Formula  Symmetry  Method  Remark  ΔE_mix vs. Pmmm HfTiO4 and Pmmm ZrTiO4 [meV per atom]
HfZrTi2O8  Pmmm  r2SCAN  doubtful: the cell and its end members may not have kept one structure  0.487